With G0W0@ωB97X-D3(BJ)//ωB97X-D3(BJ), we obtain for gaseous Sn(vinyl)3 (name: trivinyltin) (remark: not checked against measurements) a binding energy of the occupied level numbered 7 from the HOMO, degenerate sets counted once of 14.6 eV, a binding energy of the occupied level numbered 8 from the HOMO, degenerate sets counted once of 15.5 eV, a binding energy of the occupied level numbered 9 from the HOMO, degenerate sets counted once of 16.2 eV, a binding energy of the occupied level numbered 10 from the HOMO, degenerate sets counted once of 18.7 eV, a binding energy of the occupied level numbered 11 from the HOMO, degenerate sets counted once of 19.0 eV and a binding energy of the occupied level numbered 12 from the HOMO, degenerate sets counted once of 23.9 eV.
Calculations on a single Au adatom at an A step (with a square microfacet) of Mg(0001) with r2SCAN+rVV10 (remark: the adatom is metastable, as it's lower once it enters or rearranges the surface) yield an energy at the lower step edge relative to the terrace of -0.930 eV.
Calculations on the intermediate state in In-P bond cleavage by OH⁻(aq) in InP represented by the cluster In(OH)$_2$(H$_2$O)-PH$_2$ (no further explicit waters, etchant at 1 mol/L, hydrolysis; at this point: with the bond broken and no new group other than water on the metal) with ωB97M-V/SMD//B3LYP-D4 yield a Wiberg bond order between the central In and the leaving P of 0.07, an intrinsic atomic orbital partial charge on the central indium atom of 1.61 e and a charge of the departing P atom in the intrinsic atomic orbital basis of -0.63 e.
Calculations on a Zn atom (bonded to 4 O; 3.94 Å from the defect) at interstitial H (charge -1; as a hydroxyl; nearest metals Zn at 2.5 Å, Zn at 2.5 Å, Zn at 2.7 Å, Ga at 2.8 Å and In at 3.1 Å) in amorphous mixed oxide of indium, gallium and zinc in the atomic proportions 1:1:2 with r2SCAN (remark: not checked against measurements; a learned potential made the glass; it may ionize in a larger cell; metals trap two of the electrons, and in HSE06 such forms are almost never as stable as charge +1; includes a lasting rearrangement of the glass; without the cell's charged background, about 0.2 eV higher per unit of positive charge; with the core hole its sign may differ) yield a Zn 1s BE shift (initial state only) vs. mean Zn BE of the defect-free film of -0.52 eV and an initial-state Zn 1s core-level binding energy shift relative to the same atom in the defect-free structure of 0.04 eV.
Calculations on a C vacancy defect neighboring Si on the C site in 4H-silicon carbide (both on k sites of C, spin moment 0 μB in charge state +2 and 1 μB in charge state +1) with r2SCAN (remark: such energies were too low in their lab check) yield a vertical optical emission energy, conduction band to defect, charge +2 before capture of 1.33 eV, an optical ionization energy (vertical) for electron detrapping from charge +1 of 2.28 eV, a vertical transition energy for radiative hole capture, initial charge state +1 of 0.33 eV and a vertical absorption energy for exciting a valence band electron to the defect at charge +2 of 1.27 eV.
Calculations on Ni incorporated on the Zr sublattice in baddeleyite (zirconium oxide) (charge -2, spin 1, about C1 symmetry, nucleus: O with 3 Zr at 2.11 to 2.22 Å and 1 Ni at 2.31 Å, 2.31 Å from the atom with the most spin) with HSE06 yield a principal component of A(¹⁷O) with the smallest absolute value of -8.26 MHz, an intermediate-magnitude principal value of the ¹⁷O hyperfine tensor of -8.29 MHz, a ¹⁷O A-tensor eigenvalue of largest magnitude of -15.5 MHz and a core correction A$_{1c}$ to the ¹⁷O Fermi-contact hyperfine coupling of 1.29 MHz.
With HSE06, we obtain for Sc incorporated on the Y sublattice in C-type yttrium(III) oxide (charge +1, spin 1/2, on the Y site with 6 O at a mean 2.28 Å, about C1 symmetry, nucleus: Sc with 6 O at 2.07 to 2.29 Å, part of the defect, 2.29 Å from the atom with the most spin) (remark: transition-metal guests' couplings missed their lab check) an A(⁴⁵Sc) principal value of smallest magnitude of -10.6 MHz, an intermediate-magnitude principal value of the ⁴⁵Sc hyperfine tensor of -11.1 MHz, a largest-magnitude principal value of the ⁴⁵Sc hyperfine tensor of -11.6 MHz and a core-polarisation contribution to A$_{iso}$(⁴⁵Sc) of 1.32 MHz.
Calculations on the reaction of the F⁻ anion with Si(OH)$_2$F–GeH$_3$ (model compound for SiGe) that cleaves the Si–Ge linkage in water (3 extra explicit H2O, [etchant] = 1 M, associative pathway) with B3LYP-D4/C-PCM (remark: this method missed its lab check; ωB97M-V's barriers for Ge and SiGe are far above those from measured etch rates) yield a free energy difference at 25 °C between the two points that fix the ωB97M-V barrier (upper minus lower) of 54.3 kJ mol⁻¹.
Calculations on zinc blende Zn0.67Mg0.33O with Sr on 16.7% of the cation sites (stress-free, one quasi-random Zn24Mg16Sr8O48 cell) with r2SCAN (remark: not checked against measurements) yield a cell length a of 4.697 Å.
Calculations on the reaction Ru(C6H6)(chd)* → Ru(cyclo[CCHCHCHCHCH])(chd)* + H* on Al-terminated RuAl(100) precovered with 6.2 CH3 per nm² (1.61 nm² cell, chd: 1,3-cyclohexadiene) with rev-vdW-DF2 (remark: the barrier may be too high, as the path starts above the reactants' lowest state) yield a breaking C-H bond distance at the TS of 1.55 Å, a TS imaginary mode frequency with a frozen slab (absolute value) of 1194 1/cm, a net Bader charge on the adsorbate in the activated complex of -1.36 e and an E$_{ZPE}$(TS) − E$_{ZPE}$(IS) of -0.22 eV.
Calculations on an O atom (bonded to 2 In and 1 Ga; 2.92 Å from the defect) at an O vacancy (charge 0; the missing O was bonded to 4 In; nearest metals In at 1.8 Å, In at 2.0 Å, In at 2.4 Å, In at 2.6 Å and In at 3.3 Å) in a-InGaO (In:Ga = 3:1) with LAK on r2SCAN geometries (remark: such values missed their lab check; a learned potential made the glass; it may ionize in a larger cell) yield a C_Q (e²qQ/h) of ¹⁷O of 3.94 MHz.
With PBEsol (partly with r2SCAN force constants) + T-matrix and Boltzmann transport, we obtain for Ca incorporated on the Zn sublattice in indium gallium zinc oxide (R3m, #160) (ordered approximant, 1×10²⁶ neutral defects/m³) (remark: the same calculation in r2SCAN missed its lab check; the real, disordered material conducts heat much less well) a κ$_{ph}$(300 K) along c of 15.3 W/m-K.
Calculations on 2L-CdBr$_2$ (antiparallel, AbC AcB → AbC BaC sliding) (site order: bottom to top, uppercase = anion) with r2SCAN+rVV10 yield a lattice constant set equal to that of the freestanding monolayer of 3.966 Å.
With r2SCAN, we obtain for P on Si's site next to interstitial O in β-Si3N4 (P63/m) (net spin 0 μB at charge +1 and 1 μB at charge 0, in a metastable form at charge +1) (remark: it has rearranged away from the named sites; the pair isn't bound at some charges; one vibration describes it poorly; one charge would lose its carrier to a band; from an extrapolated curve; such values missed their lab check) a Huang-Rhys parameter for charge state +1, from the relaxed geometry of charge state 0 of 15.
Calculations on the reaction Se-Se + H2 → Se-H + H-Se of one molecule with one Se-Se bond in vitreous As$_2$Se$_3$ (at one 2.37 Å bond picked as typical, with the attacked Se bonded to 1 Se and 1 As, and the leaving Se to 1 Se and 1 As at an angle of 101° to the bond, at the transition state) with r2SCAN+rVV10 (remark: a learned potential made the glass; other bonds change too) yield a ν$_{imag}$ (rest of the glass frozen) of 214 1/cm, a distance between the attacked and leaving Se atoms of 3.89 Å, an internuclear distance r between the target selenium and the molecule's hydrogen atom that attacks it of 2.02 Å, a distance between the molecule's attacking and transferred hydrogen atoms of 0.83 Å and a distance d(Se–H) between the leaving and transferred atoms of 1.98 Å.
With PBE0-D3(BJ)//ωB97X-D3(BJ), we obtain for gaseous La(iPr-fmd)3 (name: tris(N,N'-diisopropylformamidinato)lanthanum) (remark: not checked against measurements) a vertical IE of 6.79 eV and an adiabatic ionization energy of 6.61 eV.
Calculations on a Ga dangling bond (backed by three N) near the interface of SiO2 on the polar faces of Al0.25Ga0.75N (0.6 Å into the Al0.25Ga0.75N from interface 1, the metal face, (0001), of Al0.25Ga0.75N against SiO2, total charge 0, reaction: among the atoms of Ga-H + H2O, a step that breaks Ga-H and O-H and forms Ga-O and H-H) with RPBE + transition-state theory with a kT/h prefactor (remark: one path at one site in one model; a more direct path may be much lower; not checked against measurements) yield a base-10 logarithm of the zero-point-corrected forward rate in s⁻¹ at 125 °C of 3.0 and a base-10 logarithm of the zero-point-corrected forward rate in s⁻¹ at 400 °C of 7.3.
With r2SCAN, we obtain for an O atom (bonded to 4 In; 2.37 Å from the defect) at interstitial H (charge +1; as a hydroxyl; nearest metals In at 2.5 Å, Ga at 2.6 Å, In at 2.6 Å, Ga at 2.8 Å and In at 2.8 Å) in a-InGaO (In:Ga = 2:1) (remark: such values missed their lab check; a learned potential made the glass; the sign means little, as η is near 1) a C_Q (e²qQ/h) of ¹⁷O of -2.17 MHz and an electric field gradient asymmetry parameter of 0.98.
Calculations on F interstitial transport along the (011) twin in MnP-structured NiSi with r2SCAN (remark: not checked against measurements; some host atoms leave their sites in the lowest form) yield a segregation energy relative to the same defect in bulk NiSi (negative = favourable) of -0.58 eV.
Calculations on a single Mg adatom at a close-packed step of Cu(100) with RPBE (remark: the same calculation in r2SCAN+rVV10 missed its lab check on barriers) yield an activation energy for adatom hopping on the upper terrace of 0.266 eV, an E$_d$ for hopping along the lower side of the step edge of 0.183 eV, an E$_a$ for step descent by hopping (initial state at the upper step edge) of 0.443 eV, an Ehrlich–Schwoebel barrier for hopping (step-descent saddle energy minus terrace saddle energy) of 0.282 eV, a downhill exchange barrier at the step, from the upper edge of 0.495 eV and an excess energy of the exchange-descent transition state over the terrace-diffusion transition state of 0.334 eV.
With LAK on r2SCAN geometries, we obtain for an O atom (bonded to 2 In and 1 Zn; 3.53 Å from the defect) at an O vacancy (charge +2; the missing O was bonded to 1 In and 3 Zn; nearest metals Zn at 2.1 Å, Zn at 2.3 Å, In at 2.6 Å, Zn at 2.9 Å and Zn at 2.9 Å) in a-InZnO (In:Zn = 1:2) (remark: such values missed their lab check; a learned potential made the glass) a C_Q (e²qQ/h) of ¹⁷O of 4.48 MHz.
Calculations on a double O substitution at adjacent upper and lower Te sites of an isolated 2H-MoTe$_2$ monolayer with rev-vdW-DF2 (remark: not checked against measurements) yield a pairing energy (isolated defects minus complex) for neutral defects of 0.32 eV.
With LAK on r2SCAN geometries, we obtain for a Ga atom (bonded to 5 O at 1.93 to 1.99 Å) in a-GaZnO (Ga:Zn = 5:1) (quenched sample no. 4, free of defects) (remark: such values missed their lab check; a learned potential made the glass) a nuclear quadrupole coupling constant C_Q of ⁷¹Ga of 23.0 MHz.
With HSE06 on r2SCAN geometries, we obtain for a Ga atom (bonded to 4 O; 3.21 Å from the defect) at interstitial H (charge -1; as H on metal; nearest metals Zn at 1.6 Å, Zn at 1.7 Å, Ga at 3.2 Å, Ga at 3.2 Å and Ga at 3.5 Å) in amorphous Ga-Zn oxide (Ga:Zn = 1:1) (remark: such values missed their lab check; a learned potential made the glass; usually not the lowest form at this charge; includes a lasting rearrangement of the glass) a nuclear quadrupole coupling constant C_Q of ⁷¹Ga of 14.3 MHz.